Simulation summary

At the revPBE level, the Mo-Re compound MoRe3 (#187) shows a density of states within about 0.2 eV of the Fermi level of 1.012 states/eV per atom and a mean Fermi velocity of 4.052 10⁵ m/s.

At the GGA-PBE level, NbTaC2 (P4/mmm) shows a density of states within about 0.2 eV of the Fermi level of 0.338 states/eV per atom and a mean Fermi velocity of 8.485 10⁵ m/s.

At the r²SCAN+rVV10 level, ordered RuCl1.5Br1.5 (#38) (+3% uniaxial strain along [100], other dimensions held) shows a density of states within about 0.2 eV of the Fermi level of 0.776 states/eV per atom.

According to LDA, RuMo2Si6 (ruthenium molybdenum silicide) (#164) has a density of states within about 0.2 eV of the Fermi level of 0.547 states/eV per atom.

At the GGA-PBE level, the Mn-Au-Ni-In compound MnAuNiIn (#216) shows a density of states within about 0.2 eV of the Fermi level of 0.566 states/eV per atom, a mean Fermi velocity of 5.838 10⁵ m/s, a spin polarisation near the Fermi level of -29.38 % and a largest spin moment on one atom of 3.720 μB.

According to r²SCAN, Bi1 O2 Se2 Ta1 (#65) has a density of states within about 0.2 eV of the Fermi level of 0.312 states/eV per atom.

At the r²SCAN level, TaNbC (P3m1) (+4.5% biaxial strain in the (10-10) plane, other dimensions held) (remark: doubtful: the k-mesh, or the interpolation on it, may be too coarse) shows a density of states within about 0.2 eV of the Fermi level of 0.219 states/eV per atom.

At the LDA (VWN) level, SnZrS2Te2 (P-6m2) shows a density of states within about 0.2 eV of the Fermi level of 0.380 states/eV per atom.